Simulation summary

Crystal & Space group & Functional & Magnetization M [Bohr magnetons per atom] \\
\hline
InTaS2 & P-6m2 & r2SCAN+rVV10 & 0.00 \\
Lu₆FeBi₂ & P-62m & r2SCAN+rVV10 & 0.10 \\
ScPtGa & Pnma & r2SCAN meta-GGA & 0.00 \\
TiO₂ (titanium dioxide) & P2₁/m & r2SCAN meta-GGA & 0.00 \\
RbAgO & I4/mmm & r2SCAN meta-GGA & 0.00 \\
Ta₃WTe₂S₆ & Imm2 & vdW-DF3-opt2 & 0.00 \\
YZn₃Ga & I4mm & r2SCAN meta-GGA & 0.00 \\
Pd₈In₂Te & P4/mmm & r2SCAN meta-GGA & 0.00 \\